{"formula": "CoZnSe2", "sg": "Cm", "xc": "PBEsol", "density [g/cm³]": 5.660, "mean distance to the nearest neighbour [Å]": 2.350, "lattice constant a [Å]": 6.619, "lattice constant b [Å]": 3.871, "lattice constant c [Å]": 6.465, "β of the conventional cell [°]": 90.42}
{"formula": "Zr3SnS8", "case": "two-dimensional crystal", "xc": "PBE", "lattice constant a [Å]": 7.400, "mean distance to the nearest neighbour [Å]": 2.582, "height between the outermost atoms [Å]": 2.930}
{"formula": "MgCdW2O6", "sg": "R3, #146", "xc": "r2SCAN", "remark": "doubtful: it includes the strain energy of another functional's geometry", "formation energy [eV per atom]": -1.89}
{"formula": "ordered Sn0.5Ge0.5O", "sg": "P4/nmm, #129", "case": "-0.8% biaxial strain parallel to (001)", "xc": "rev-vdW-DF2", "electron effective mass [electron masses]": 0.29}
{"formula": "pyrite IrO2", "xc": "r2SCAN", "bulk modulus [GPa]": 327}
{"formula": "SnGe11", "sg": "P3m1, #156", "xc": "PET-OMAD-S (machine-learned potential)", "formation energy [eV per atom]": 0.03}
{"formula": "ordered WSe0.5Te1.5", "sg": "P21/m, #11", "xc": "r2SCAN+D3(BJ)", "volume [Å³ per atom]": 24.9}
{"formula": "ScTaO4", "sg": "P21/c, #14", "xc": "PBE", "electron effective mass [electron masses]": 1.40}
{"formula": "In2Ga2AsSb3", "sg": "R3m, #160", "xc": "PBEsol", "density [g/cm³]": 5.605, "mean distance to the nearest neighbour [Å]": 2.634, "lattice constant a [Å]": 4.390, "lattice constant c [Å]": 43.10, "mean distance from the As site to its 4 nearest neighbours [Å]": 2.616}
{"formula": "MnVP2", "sg": "Pmn21, #31", "xc": "PBEsol", "volume [Å³ per atom]": 12.0}
{"formula": "ordered IrGe0.4Si0.6", "sg": "P4/mmm, #123", "xc": "r2SCAN", "volume [Å³ per atom]": 13.8}
{"formula": "Ta2NbMoSe8", "sg": "Imm2, #44", "case": "+1.2% biaxial strain parallel to (010)", "xc": "PBE+D3(BJ)", "volume [Å³ per atom]": 21.3}